When barium indium niobate (Ba$_2$InNbO$_6$) (P4/mmm) is calculated with PBE (remark: doubtful: the gap is so narrow that the bands may be inverted), the direction-averaged hole mass m$_h$ (harmonic mean) is 0.635 m0. When MgSiO3 (C2/m) is calculated with r2SCAN, the direction-averaged hole mass m$_h$ (harmonic mean) is 2.453 m0. We ran rSCAN on InAlO$_3$ (P6$_3$/mmc) and found that its direction-averaged hole mass m$_h$ (harmonic mean) is 1.490 m0. When CaH12O6I2 (P321) is calculated with LAK (remark: doubtful), the direction-averaged hole mass m$_h$ (harmonic mean) is 0.949 m0. We ran r2SCAN on stannous selenide (SnSe) (Cmcm) (remark: doubtful) and found that its direction-averaged hole mass m$_h$ (harmonic mean) is 0.162 m0. As measured, SnSe (orthorhombic, distorted NaCl, Pnma) has a hole mass of 0.15 m_e. When ditantalum pentoxide (Ta$_2$O$_5$) (Cmmm) (-0.5% biaxial strain parallel to (001)) is calculated with mBJ (remark: doubtful), the direction-averaged hole mass m$_h$ (harmonic mean) is 2.748 m0. We ran r2SCAN+rVV10 on orthorhombic silicon(IV) selenide (under biaxial strain of +1% in the (100) plane, other dimensions fixed) and found that its direction-averaged hole mass m$_h$ (harmonic mean) is 1.310 m0. When Li$_2$TaNbO$_6$ (R3) (+4.5% axial strain along [1-100] at fixed cross-section) is calculated with PBEsol (remark: doubtful), the direction-averaged hole mass m$_h$ (harmonic mean) is 1.991 m0.